gallium vanadium carbide (GaVC2) (P3m1) (under biaxial strain of +2% in the (0001) plane) was studied in PBEsol, where its V/N equals 12.2 A^3/atom.
HfSSe (P3m1) (+4.5% axial strain along [0001] at fixed cross-section) was studied in GW (G0W0@PBE), where its theoretical Eg equals 1.31 eV.
Within vdW-DF2, delta′-NbN (P63/mmc) is found to have an elastic-constant Debye temperature TD of 675.8 K. When NbN (phase not stated) is measured, the Debye temperature is 309 K.
the La-Ga compound LaGa2 (P6/mmm) was studied in CHGNet 0.3.0 (machine-learned potential) (remark: without LO-TO splitting), where its highest optical phonon frequency at Γ equals 83 cm⁻¹.
CrSi2-type HfSn2 (under biaxial strain of +2.4% in the (0001) plane) was studied in r2SCAN+SOC, where its N(E) within ~0.2 eV of EF equals 0.416 states/eV per atom and its average in-plane stress (tensile positive) equals 4.767 GPa.
Within WC, vanadium tungsten oxide (VWO5) (I4mm) is found to have a V/N of 16.4 A^3/atom.
molybdenum manganese iron boride (Mo4MnFeB4) (P4/m) was studied in SevenNet-0 (machine-learned potential), where its VRH shear modulus G equals 82.90 GPa, its modulus of elasticity (Hill average) equals 227.5 GPa, its stiffness matrix element C11 equals 390.9 GPa, its stiffness matrix element C12 equals 249.8 GPa, its stiffness matrix element C13 equals 255.7 GPa and its stiffness matrix element C33 equals 361.4 GPa.
6H-carborundum (P63mc) (under biaxial strain of -1% in the (0001) plane) was studied in MACE-MPA-0 (machine-learned potential), where its E_strained − E_unstrained equals 3.811 meV per atom and its average in-plane stress (tensile positive) equals -5.861 GPa.